Simulation summary

Crystal & Space group & Case & Theory & Remark & Result \\
\hline
Rh1 Si3 Y2 & P6$_3$/mmc & r2SCAN structure & HSE06 + Boltzmann transport with a constant mean free path & not checked against measurements & transverse orbital magnetoresistance Δρ/ρ at Bλ = 100 T nm (averaged over three axes) 4.2 %; transverse orbital magnetoresistance Δρ/ρ at Bλ = 1000 T nm (averaged over three axes) 97 %; longitudinal orbital MR (three-axis average, field × mean free path = 100 T nm) 1.8 %; longitudinal orbital MR (three-axis average, field × mean free path = 1000 T nm) 22 % \\
interstitial F in amorphous In-Ga oxide (In:Ga = 1:2) & - & Fermi level at the conduction band minimum, against ½F2 & DD-PBE0 & a learned potential made the glass; not checked against measurements & standard deviation of the formation energy over sites, charge state -1 0.29 eV \\
reaction Co(CH3C(CH2)CH3)(tmeda)Cl* → Co(tmeda)Cl* + CH3C(CH2)CH3* on Al/Co-terminated CoAl(110) & - & tmeda: tetramethylethylenediamine & harmonic transition-state theory on rev-vdW-DF2 & this method missed its lab check on barriers; a bond is so stretched that an adsorbate may be little more than its pieces; the barrier may be far too high, as the path may not begin at the reactant's lowest pose; no saddle, as the path falls straight to the products; further bonds break past the saddle & log10 of the rate constant of the forward reaction in s⁻¹ at 200 °C 7.7; log10 of the rate constant of the forward reaction in s⁻¹ at 300 °C 8.6; log10 of the rate constant of the forward reaction in s⁻¹ at 400 °C 9.1 \\
Rh/TiN/Rh via interface, fcc Rh(111) on both sides, with 7 atomic planes of Ti-terminated rock-salt TiN(111) & - & listed from the bottom up, matched at 9:7:9 surface cells, strained by up to 1.2%, each crystal's close-packed rows turned from the last one's by 19° then 19°, the two leads twinned & r2SCAN + Landauer transport & this method missed its lab check on sharp joins of pure metals; an idealized interface & AR 1.59 fΩ m²; average probability of electron reflection 77.8 %; Landauer conductance per unit area 0.4878 ×10¹⁵ S/m² \\